Calculated properties

Q: What does r²SCAN+D4 give for the Ga5NP3As(100) surface (space group Imm2) (t_film = 3.8 Å)?
A: The valence band maximum below the vacuum level is 5.18 eV.